DFT-r2SCAN run on MnPdAu2 (space group P4/mmm) finished: interband ε2 (3 eV) = 13, interband ε2 (5 eV) = 5.2
DFT-r2SCAN run on Ca2CoRh4B4 (space group Fmmm) finished: interband ε2 (0.5 eV) = 16, interband ε2 (0.75 eV) = 16, interband ε2 (1 eV) = 22, interband ε2 (1.25 eV) = 22, interband ε2 (1.5 eV) = 29, interband ε2 (2 eV) = 20
DFT-r2SCAN run on ScPdAuZn (space group F-43m) finished: interband ε2 (0.5 eV) = 91, interband ε2 (0.75 eV) = 73, interband ε2 (1 eV) = 27, interband ε2 (1.25 eV) = 11, interband ε2 (1.5 eV) = 5.5, interband ε2 (2 eV) = 2.7
DFT-r2SCAN run on Pd4In3Sn (space group Im-3m) finished: interband ε2 (3 eV) = 8.8, interband ε2 (5 eV) = 8.2